DFT results

When Ag solute at the Σ9 (221)[1-10] STGB in fcc Rh (substitutional (Rh replaced), solute loading 4.62 atoms per nm²) is calculated with r²SCAN + Landauer transport (remark: this method missed its lab check on pure metals' clean boundaries; may not be converged), the segregation-induced change in GB specific resistance is 0.15 fΩ m², the area-specific resistance is 0.554 fΩ m², the average reflection probability R is 55.5 % and the areal Landauer conductance is 1.002 ×10¹⁵ S/m².
When Sc at the Σ5 (001) twist grain boundary in fcc Cu (substituting for Cu, 1.56 solute atoms per nm²) is calculated with LAK + Landauer transport (remark: the same calculation in r2SCAN missed its lab check on pure metals' clean boundaries; may not be converged), the segregation-induced change in GB specific resistance is 0.159 fΩ m², the area-specific resistance is 0.315 fΩ m², the average reflection probability R is 25.8 % and the areal Landauer conductance is 0.8190 ×10¹⁵ S/m².
When Mg_Al substitution at the Σ3 (111)[1-10] STGB in CsCl-type RuAl (1.62 at/nm² of solute) is calculated with r²SCAN + Landauer transport (remark: this method missed its lab check on pure metals' clean boundaries; may not be converged), the segregation-induced change in GB specific resistance is -0.12 fΩ m², the area-specific resistance is 1.38 fΩ m², the average reflection probability R is 65.7 % and the areal Landauer conductance is 0.4759 ×10¹⁵ S/m².
We ran PBEsol + Landauer transport on Cl at the (21-31) twin boundary in hcp Ru (substituting for Ru, 3.21 solute atoms per nm²) (remark: the same calculation in r2SCAN missed its lab check on pure metals' clean boundaries; may not be converged) and found that its segregation-induced change in GB specific resistance is 0.176 fΩ m², its area-specific resistance is 0.943 fΩ m², its average reflection probability R is 58.7 % and its areal Landauer conductance is 0.6223 ×10¹⁵ S/m².
When O at the Σ3 (112)[1-10] coherent twin boundary in bcc W (interstitial impurity, 2.71 impurity atoms per nm²) is calculated with PBEsol + Landauer transport (remark: the same calculation in r2SCAN missed its lab check on pure metals' clean boundaries; may not be converged), the segregation-induced change in GB specific resistance is 0.189 fΩ m², the area-specific resistance is 1.15 fΩ m², the average reflection probability R is 51.5 % and the areal Landauer conductance is 0.4464 ×10¹⁵ S/m².
When Cl at the Σ9 (114)[1-10] symmetric tilt grain boundary in fcc Ir (substituting for Ir, 3.19 solute atoms per nm²) is calculated with PBEsol + Landauer transport (remark: the same calculation in r2SCAN missed its lab check on pure metals' clean boundaries; a lower structure may exist; may not be converged), the segregation-induced change in GB specific resistance is 0.175 fΩ m², the area-specific resistance is 0.718 fΩ m², the average reflection probability R is 59.7 % and the areal Landauer conductance is 0.8319 ×10¹⁵ S/m².